Ca2Rh5Ga2Si in No. 127 / r2SCAN / L* value: 76 / colour parameter a*: -2 / b* coordinate in CIELAB colour space: 6 / CIELAB chroma C*: 7
ordered Ba0.5Sr0.5La in No. 99 / r2SCAN / L* value: 83 / colour parameter a*: 1 / b* coordinate in CIELAB colour space: 2 / CIELAB chroma C*: 2
BaCuIn in No. 62 / r2SCAN / L* value: 78 / colour parameter a*: 2 / b* coordinate in CIELAB colour space: -2 / CIELAB chroma C*: 3
LaYMg in No. 107 / r2SCAN / L* value: 83 / colour parameter a*: -2 / b* coordinate in CIELAB colour space: 0.00 / CIELAB chroma C*: 2